SevenNet-0 (machine-learned potential) predicts that Cd2 Mg1 Se4 Zn1 [#160] has an elastic constant C44 of 13.97 GPa, a Poisson's ratio (Hill average) of 0.346, a longitudinal speed of sound in a polycrystal of 3.819 km/s, a transverse speed of sound in a polycrystal of 1.854 km/s and an elastic Debye temperature of 205.3 K.

r²SCAN+rVV10 gives Hf1 Nb1 Te6 Zr1 [#156] ((0001) in-plane biaxial strain of +0.8%) (remark: without LO-TO splitting) a highest zone-center phonon of 234 cm⁻¹.

r²SCAN predicts that H4 K1 Mg1 Rb1 [#107] (at p = 15 GPa) has a lattice constant a of 3.659 Å, a lattice constant c of 12.38 Å, a density of 3.063 g/cm³, a mean distance to the nearest neighbour of 2.016 Å, a shortest distance from Rb to its first shell of neighbours of 2.439 Å and a longest distance from Rb to its first shell of neighbours of 2.663 Å.

PBEsol gives Sn4Se3Te [R-3m] (+1.5% biaxial strain in the (0001) plane, other dimensions held) an energy relative to the unstrained cell of 4.492 meV/atom and a mean in-plane stress, positive in tension of 1.698 GPa.